DFT results

At the optB88-vdW level, Au3Ag4In5 in Cm (-0.75% biaxial strain in the (010) plane) (remark: doubtful) shows an E(ε) − E(0) of 0.932 meV/atom.

According to SevenNet-0 (machine-learned potential), CoTaW2 in F-43m, No. 216 (+1% biaxial strain parallel to (001)) (remark: not the ground state) has an E(ε) − E(0) of 1.364 meV/atom and a mean in-plane stress (negative in compression) of 1.443 GPa.

At the CHGNet 0.3.0 (machine-learned potential) level, cubic Br3CsSn in Pm-3m, No. 221 (+2.4% biaxial strain parallel to (001)) shows an E(ε) − E(0) of 3.536 meV/atom and a mean in-plane stress (negative in compression) of 0.584 GPa.

According to vdW-DF-C09, BaSnP2O8 in C2/m (-4.5% uniaxial strain along [010]) has an E(ε) − E(0) of 14.87 meV/atom and a σ (uniaxial, tension positive) of -7.680 GPa.

At the SevenNet-l3i5+D3(BJ) (machine-learned potential) level, HfS4Zr in P-3m1, No. 164 (+3% biaxial strain parallel to (0001)) shows an E(ε) − E(0) of 18.05 meV/atom and a mean in-plane stress (negative in compression) of 4.233 GPa.

According to LDA, S2W in P63/mmc, No. 194 (uniaxial strain ∥ [11-20]: +2%) has an E(ε) − E(0) of 4.919 meV/atom and a σ (uniaxial, tension positive) of 4.621 GPa.

According to PBEsol, HfO5Sc2 in Cmc21, No. 36 (uniaxially strained by -3.6% along [100], zero transverse strain) has an E(ε) − E(0) of 16.63 meV/atom and a σ (uniaxial, tension positive) of -10.99 GPa.

At the PBE level, cubic perovskite BaO3Sn (+2.4% biaxial strain parallel to (110)) shows an E(ε) − E(0) of 13.71 meV/atom and a mean in-plane stress (negative in compression) of 6.189 GPa.

According to CHGNet 0.3.0 (machine-learned potential), NiPtSi2 in Pmn21, No. 31 (uniaxial strain ∥ [010]: -1.5%) has an E(ε) − E(0) of 0.449 meV/atom and a σ (uniaxial, tension positive) of -1.040 GPa.

At the r2SCAN level, m-O2Zr (uniaxial strain ∥ [010]: +2%) (remark: doubtful: it includes the strain energy of another functional's geometry) shows an E(ε) − E(0) of 2.441 meV/atom.

According to PET-OMat-S (machine-learned potential), Ba2Br3Fe4P3 in Amm2, No. 38 (uniaxial strain ∥ [100]: -3%) has an E(ε) − E(0) of 4.244 meV/atom and a σ (uniaxial, tension positive) of -2.034 GPa.

At the PET-OMat-S (machine-learned potential) level, HfN3TiV in P3m1, No. 156 (+1.6% biaxial strain parallel to (10-10)) shows an E(ε) − E(0) of 6.901 meV/atom and a mean in-plane stress (negative in compression) of 6.714 GPa.